MACE-MPA-0 (machine-learned potential) gives rhombohedral Bi2 Ca1 O6 Zr1 (R3) (remark: without LO-TO splitting) a top zone-centre optical mode of 606 cm^-1.
GGA-PBEsol predicts that rhombohedral ordered GaP0.4As0.4Sb0.2 (R3m) (under 6 GPa) (remark: without LO-TO splitting) has a top zone-centre optical mode of 390 cm^-1.
PET-OMat-S (machine-learned potential) gives tetragonal Au1 Fe1 Pd2 (P4/mmm) (remark: without LO-TO splitting) a top zone-centre optical mode of 236 cm^-1.
r²SCAN gives tetragonal Au2 F2 S1 Se1 Sr2 (P4mm) (remark: without LO-TO splitting) a top zone-centre optical mode of 299 cm^-1.